r²SCAN predicts that CaTe2O5 (Pbcn) (at 300 K) has a median free path ℓ of the phonons that carry heat of 7.9 nm, a median group velocity vg of the heat carriers of 1.6 km s⁻¹ and a median phonon scattering time for heat-carrying modes of 5.3 ps.
r²SCAN gives NbAs (#109) an average on-site force constant of Nb of 240 N/m and an average on-site force constant of As of 206 N/m.
r2SCAN with spin–orbit coupling predicts that electrons in La(CO3)F (P-62m) (remark: The electrons are so heavy that they may hop rather than move in bands, which the calculation assumes) has a Seebeck coefficient at 900 K and a carrier concentration of 1e+18 cm⁻³ of -910 μV/K, a Seebeck coefficient at 900 K and a carrier concentration of 1e+19 cm⁻³ of -712 μV/K, a Seebeck coefficient at 900 K and a carrier concentration of 1e+20 cm⁻³ of -514 μV/K and a Seebeck coefficient at 900 K and a carrier concentration of 1e+21 cm⁻³ of -315 μV/K.
r2SCAN and r2SCAN+rVV10 gives CuGaI4 (I-4) (remark: signs depend on the cell's orientation) a bare electronic contribution to r41 of 3.29 pm/V, a bare electronic contribution to r63 of 3.61 pm/V, a bare electronic contribution to r13 of -2.50 pm/V and a bare electronic contribution to r51 of -2.28 pm/V.